formula & symmetry & case & theory & remark & result \\
\hline
TiNb2Ru4Al & R-3m & - & r²SCAN & - & density of states N(E) averaged over approximately E$_F$ ± 0.4 eV 0.545 states/eV per atom \\
MoVS$_3$Te & P3m1 & Sb$_{\mathrm{Mo}}$ (3-fold site), 1 of 6 replaced & rVV10 & - & density of states N(E) averaged over approximately E$_F$ ± 0.4 eV 0.460 states/eV per atom; near-E$_F$ spin polarization -21.60 %; total spin magnetic moment of the cell 4.521 Bohr magnetons; largest on-site spin moment 0.757 Bohr magnetons \\
HfAu$_6$In & C2/m & - & r²SCAN & - & density of states N(E) averaged over approximately E$_F$ ± 0.4 eV 0.244 states/eV per atom \\
BaMg$_3$La$_2$ & P4/mmm & O$_{\mathrm{i}}^{×}$, 24 atoms/cell & r²SCAN & - & density of states N(E) averaged over approximately E$_F$ ± 0.4 eV 0.929 states/eV per atom \\
V$_3$Al & P4/mmm & - & optB88-vdW & - & density of states N(E) averaged over approximately E$_F$ ± 0.4 eV 0.901 states/eV per atom \\
NbMo$_3$Se$_6$Te$_2$ & P1 & Sb$_{\mathrm{Se}}$ (site 1 of 6), 1 of 12 replaced & r2SCAN+D3(BJ) & doubtful: the average over energy may be far from the value at the Fermi level itself, and can even change the other way & density of states N(E) averaged over approximately E$_F$ ± 0.4 eV 0.428 states/eV per atom \\
NbWCr$_2$ & P4/mmm & - & HSE06 & - & density of states N(E) averaged over approximately E$_F$ ± 0.4 eV 0.534 states/eV per atom \\
MgLa12In3 & P4/mmm & Hf substituting for La (site 2 of 5), 4.17% Hf & r2SCAN+SOC & doubtful: the cells may differ in a second way, such as a distortion that only some of them made, so their differences needn't come from the stated change & density of states N(E) averaged over approximately E$_F$ ± 0.4 eV 1.154 states/eV per atom \\
Sn$_2$Ni$_4$SeS$_5$ & Cm & - & r²SCAN & - & density of states N(E) averaged over approximately E$_F$ ± 0.4 eV 0.542 states/eV per atom; Voigt–Reuss–Hill shear modulus 27.88 GPa; Hill-averaged Young's modulus 72.82 GPa; highest Γ-point phonon frequency of the simulation cell 341.6 cm⁻¹; energy relative to the composition-weighted average of SnNi$_2$Se$_3$ and SnNi$_2$S$_3$ in their P$\bar{3}$m1 forms 30.58 meV per atom; Poisson's ratio (Voigt–Reuss–Hill average) 0.306 \\
CuTiGe & I4/mmm & Bi$_{\mathrm{Ge}}$, 1 of 18 replaced & SG4 & - & density of states N(E) averaged over approximately E$_F$ ± 0.4 eV 0.428 states/eV per atom \\
W$_3$MoGe$_2$Si$_6$ & C2/m & W$_{\mathrm{Ge}}^{×}$, 36 atoms/cell & r²SCAN & - & density of states N(E) averaged over approximately E$_F$ ± 0.4 eV 0.235 states/eV per atom \\
Ta4WSe10 & - & Sb substituting for Ta (site 4 of 4) in a sheet, 1 in 8 & PBEsol & - & density of states N(E) averaged over approximately E$_F$ ± 0.4 eV 0.460 states/eV per atom \\
TiRhCu & Cmcm & - & PBEsol & - & density of states N(E) averaged over approximately E$_F$ ± 0.4 eV 0.727 states/eV per atom \\
NpTe & Pm-3m & Br substituting for Te, 1 in 16 & LDA (VWN) & - & density of states N(E) averaged over approximately E$_F$ ± 0.4 eV 3.127 states/eV per atom; near-E$_F$ spin polarization 84.70 %; total spin magnetic moment of the cell 75.04 Bohr magnetons; largest on-site spin moment 4.036 Bohr magnetons \\
CaMo$_2$O$_4$ & Cmcm & V$_{\mathrm{Mo}}^{×}$, 42 atoms/cell & OFR2 & - & density of states N(E) averaged over approximately E$_F$ ± 0.4 eV 0.373 states/eV per atom \\
Ti$_2$MnPt$_2$PdAl$_2$ & P$\bar{4}$m2 & V$_{\mathrm{Pt}}^{×}$ (next to 4 Al, 4 Mn and 4 Ti), 32 atoms/cell & BEEF-vdW & - & density of states N(E) averaged over approximately E$_F$ ± 0.4 eV 0.573 states/eV per atom \\
L10 AuCu & P4/mmm & - & OFR2 & - & density of states N(E) averaged over approximately E$_F$ ± 0.4 eV 0.307 states/eV per atom \\
Ti$_4$Ni$_7$Ge$_6$ & Im$\bar{3}$m & Mn$_{\mathrm{Ni}}$ (6-fold site), 1 of 14 replaced & PBEsol & - & density of states N(E) averaged over approximately E$_F$ ± 0.4 eV 0.805 states/eV per atom \\
AuBi$_2$As & R3m & - & HSE06 & - & density of states N(E) averaged over approximately E$_F$ ± 0.4 eV 0.373 states/eV per atom \\
Ba6NiCu & P-31c & Au substituting for Ni, 1 in 4 & LDA & - & density of states N(E) averaged over approximately E$_F$ ± 0.4 eV 1.006 states/eV per atom \\
TiNbGaC & P$\bar{6}$m2 & - & optB88-vdW & - & density of states N(E) averaged over approximately E$_F$ ± 0.4 eV 0.336 states/eV per atom \\
Pd$_7$AuIn$_4$ & Cm & middle pair & PBEsol & - & density of states N(E) averaged over approximately E$_F$ ± 0.4 eV 0.345 states/eV per atom \\
Zr$_5$Te$_6$ & P$\bar{3}$m1 & K$_{\mathrm{Zr}}$ (site 1 of 4), 1 of 15 replaced & r²SCAN & - & density of states N(E) averaged over approximately E$_F$ ± 0.4 eV 0.662 states/eV per atom \\
MgIn$_8$ & I4/mmm & Sn$_{\mathrm{Mg}}$, 1 of 4 replaced & WC & - & density of states N(E) averaged over approximately E$_F$ ± 0.4 eV 0.456 states/eV per atom \\